Calculated properties

Q: What does RPBE//r²SCAN+rVV10 give for the reaction Ru(C6H6)(chd) → C12H13Ru* + H* (by C-H scission; Ru(C6H6)(chd) = (benzene)(1,3-cyclohexadiene)ruthenium) on clean (0001) facet of Co (0.84 nm² of surface per supercell) (remark: r2SCAN+rVV10 missed its lab check on barriers; a higher saddle may lie on the way; crowded by its periodic images; the adsorbed molecule has a nearly broken bond)?
A: The activation barrier (from the adsorbed state) is 1.12 eV.

Task: estimate the optB88-vdW//r²SCAN+rVV10 result for the reaction Ru(C5H5)* + H2 → RuH* + CpH on methylated amorphous SiO2 (a model of SiOCH), with 2.8 Si-CH3 and 1.4 OH per nm², carrying the product of O-H* + RuCp2 → O-Ru(C5H5)* + CpH (1.45 nm² of surface per supercell) (remark: not checked against measurements; a lower path may exist; a spin crossing wasn't calculated; its electronic state is in doubt; one patch of a glass that a learned potential made; the slab may have a lower form).
Answer: activation barrier (from the adsorbed state) 1.35 eV and transition-state energy (relative to the separated reactants) 1.00 eV